DFT results

interstitial F at the (101) twin boundary in NiSi with the MnP structure, area per solute atom of 1.01 nm² by r²SCAN (remark: not checked against measurements) → interstitial segregation energy from bulk NiSi at the lowest-energy segregation site (negative if exothermic) -2.00 eV